compound, symmetry, theory, result
TbCo4B4, "P4_2/nmc, tetragonal", r²SCAN, average net Bader charge per Tb atom 1.66 e; average net Bader charge per Co atom 0.02 e; average net Bader charge per B atom -0.43 e
Pd6Au3Zn, P21/m, r²SCAN, average net Bader charge per Pd atom -0.05 e; average net Bader charge per Au atom -0.10 e; average net Bader charge per Zn atom 0.57 e
Cr5SiB2, "I4/mcm, tetragonal", r²SCAN, average net Bader charge per Cr atom 0.66 e; average net Bader charge per Si atom -1.08 e; average net Bader charge per B atom -1.12 e
Ca8AuAs5, "I-4, tetragonal", r2SCAN+rVV10, average net Bader charge per Ca atom 1.39 e; average net Bader charge per Au atom -1.15 e; average net Bader charge per As atom -2.00 e
Sr2MnTaO6, P21/c, r2SCAN+U, average net Bader charge per Sr atom 1.63 e; average net Bader charge per Mn atom 1.87 e; average net Bader charge per Ta atom 2.97 e; average net Bader charge per O atom -1.35 e
Rb3CaNi2F9, P-3m1, r2SCAN+U, average net Bader charge per Rb atom 0.90 e; average net Bader charge per Ca atom 1.66 e; average net Bader charge per Ni atom 1.49 e; average net Bader charge per F atom -0.82 e
FrGdPo2, "R-3m, rhombohedral", r2SCAN+rVV10, average net Bader charge per Fr atom 0.73 e; average net Bader charge per Gd atom 1.71 e; average net Bader charge per Po atom -1.22 e
MgAgAu2, "I-4m2, tetragonal", r²SCAN, average net Bader charge per Mg atom 1.63 e; average net Bader charge per Ag atom -0.12 e; average net Bader charge per Au atom -0.75 e
Ti4Ru5Al, P4/mmm, r²SCAN, average net Bader charge per Ti atom 1.45 e; average net Bader charge per Ru atom -1.54 e; average net Bader charge per Al atom 1.89 e
LaCu2Zn4, I4/mmm, r²SCAN, average net Bader charge per La atom 1.32 e; average net Bader charge per Cu atom -0.20 e; average net Bader charge per Zn atom -0.23 e
YICl, "C2/m, monoclinic", r2SCAN+rVV10, average net Bader charge per Y atom 1.56 e; average net Bader charge per I atom -0.75 e; average net Bader charge per Cl atom -0.81 e
ordered Cu3Ge0.5Si0.5, "P4/mmm, tetragonal", r²SCAN, average net Bader charge per Cu atom 0.02 e; average net Bader charge per Ge atom -0.12 e; average net Bader charge per Si atom 0.02 e
Sm2Co5B2, "Cmcm, orthorhombic", r²SCAN, average net Bader charge per Sm atom 1.31 e; average net Bader charge per Co atom -0.33 e; average net Bader charge per B atom -0.49 e
BaMoF7, "P2_1/c, monoclinic", r2SCAN+U, average net Bader charge per Ba atom 1.75 e; average net Bader charge per Mo atom 3.00 e; average net Bader charge per F atom -0.68 e
PtAg14Au, "Amm2, orthorhombic", r²SCAN, average net Bader charge per Pt atom -0.45 e; average net Bader charge per Ag atom 0.05 e; average net Bader charge per Au atom -0.28 e
TlScW2O8, "C2/c, monoclinic", r²SCAN, average net Bader charge per Tl atom 0.86 e; average net Bader charge per Sc atom 2.19 e; average net Bader charge per W atom 3.09 e; average net Bader charge per O atom -1.15 e
CuP3O8, "C2/m, monoclinic", r²SCAN, average net Bader charge per Cu atom 0.76 e; average net Bader charge per P atom 3.90 e; average net Bader charge per O atom -1.56 e
Ca3NiCu, "P2_1/m, monoclinic", r²SCAN, average net Bader charge per Ca atom 1.21 e; average net Bader charge per Ni atom -1.45 e; average net Bader charge per Cu atom -2.19 e
SrCaMg2F8, "I-4, tetragonal", r²SCAN, average net Bader charge per Sr atom 1.72 e; average net Bader charge per Ca atom 1.71 e; average net Bader charge per Mg atom 1.79 e; average net Bader charge per F atom -0.88 e
ordered Mg0.5Zn4.5Ag, "P6/mmm, hexagonal", r²SCAN, average net Bader charge per Mg atom 1.57 e; average net Bader charge per Ag atom -0.40 e; average net Bader charge per Zn atom -0.08 e
Hf6N5, "C2/m, monoclinic", r²SCAN, average net Bader charge per Hf atom 1.68 e; average net Bader charge per N atom -2.02 e
CaIrSn, "Pnma, orthorhombic", r²SCAN, average net Bader charge per Ca atom 1.38 e; average net Bader charge per Ir atom -1.64 e; average net Bader charge per Sn atom 0.26 e
TaSbSe4, "C2/m, monoclinic", r2SCAN+rVV10, average net Bader charge per Ta atom 1.89 e; average net Bader charge per Sb atom 1.10 e; average net Bader charge per Se atom -0.75 e
Fr2Te, "Fm-3m, cubic", r2SCAN+rVV10, average net Bader charge per Fr atom 0.73 e; average net Bader charge per Te atom -1.45 e